Computed values

According to LDA, SrPdCu4 (F-43m) (remark: doubtful: it includes the strain energy of another functional's geometry) has a formation energy of -0.1 eV per atom.
According to HSEsol, RhPt<sub>2</sub>Zn (Cmmm, No. 65) has a mean atomic volume of 14 Å3/atom.
According to HSE06+D3(BJ), TiSn<sub>3</sub>SSe<sub>7</sub> (P3m1, No. 156) has a theoretical direct band gap of 0.980 eV and a directionally averaged hole effective mass (harmonic mean) of 0.226 m_e.
At the HSE06 level, TiCoNiAl (F-43m, No. 216) shows a density of states within about 0.2 eV of the Fermi energy of 0.140 states/eV per atom, a spin polarisation near the Fermi level of 100 % and a largest atomic spin magnetic moment of 1.625 μB.